We ran r2SCAN-D4//ωB97X-D3(BJ) on the gas-phase electron-impact dissociative ionization SiOI2 + e⁻ → O⁺ + SiI2 + 2e⁻ (remark: not checked against measurements) and found that its thermochemical threshold Eth(0 K) is 19.33 eV.
We ran ωB97M-V//ωB97X-D3(BJ) on the gas-phase electron-impact dissociative ionization TaO2Br + e⁻ → Br⁺ + TaO2 + 2e⁻ (remark: not checked against measurements) and found that its thermochemical threshold Eth(0 K) is 15.64 eV.
We ran ωB97M-V//ωB97X-D3(BJ) on the formation of the ZrF2(OH)⁺/OH⁻ ion pair in electron collisions with free ZrF2(OH)2 molecules (remark: not checked against measurements) and found that its thermochemical threshold Eth(0 K) is 11.09 eV.
When dissociative electron attachment to gas-phase MnOCl2 yielding MnCl2⁻ + O is calculated with CCSD(T)//ωB97X-D3(BJ) (remark: not checked against measurements; some of this molecule's thresholds have a large triples correction; spin-contaminated), the thermochemical threshold Eth(0 K) is 1.04 eV.
We ran ωB97M-V//ωB97X-D3(BJ) on the gas-phase dissociative electron attachment e⁻ + CoBr(CO)3 → Co(CO)3⁻ + Br (remark: not checked against measurements; far from the other functionals; the double hybrid and the other functionals disagree; a ground state's spin is unsure) and found that its thermochemical threshold Eth(0 K) is 1.77 eV.
When the gas-phase dissociative ionization e⁻ + Ir(NMe2) → Ir + NMe2⁺ + 2 e⁻ is calculated with PBE0-D3(BJ)//ωB97X-D3(BJ) (remark: not checked against measurements; a ground state's spin is unsure; the ion is taken intact, though it has a lower isomer), the thermochemical threshold Eth(0 K) is 11.41 eV.
We ran ωB97M-V//ωB97X-D3(BJ) on the gas-phase ion-pair formation e⁻ + FeCp(NH2) → FeCp⁺ + NH2⁻ + e⁻ (remark: not checked against measurements) and found that its thermochemical threshold Eth(0 K) is 9.60 eV.
When the gas-phase dissociative ionization e⁻ + Si2HCl5 → SiCl3SiHCl + Cl⁺ + 2 e⁻ (parent molecule: pentachlorodisilane) is calculated with B2GP-PLYP-D3(BJ)//ωB97X-D3(BJ) (remark: not checked against measurements), the thermochemical threshold Eth(0 K) is 17.42 eV.
When the gas-phase electron-impact dissociative ionization e + WFCl2 → WFCl⁺ + Cl + 2e is calculated with ωB97M-V//ωB97X-D3(BJ) (remark: not checked against measurements), the thermochemical threshold Eth(0 K) is 12.55 eV.
We ran r2SCAN-D4//ωB97X-D3(BJ) on the gas-phase ion-pair dissociation e⁻ + RuBr(CO)2 → Ru(CO)2⁺ + Br⁻ + e⁻ (remark: not checked against measurements) and found that its thermochemical threshold Eth(0 K) is 7.87 eV.
When the gas-phase dissociative ionization e⁻ + NHEt → NEt + H⁺ + 2 e⁻ (parent molecule: ethylaminyl radical) is calculated with ωB97M-V//ωB97X-D3(BJ) (remark: not checked against measurements), the thermochemical threshold Eth(0 K) is 17.09 eV.
When dissociative electron attachment to gas-phase GaCl2(OSiH3) yielding GaCl(OSiH3)⁻ + Cl is calculated with r2SCAN-D4//ωB97X-D3(BJ) (remark: not checked against measurements), the thermochemical threshold Eth(0 K) is 1.24 eV.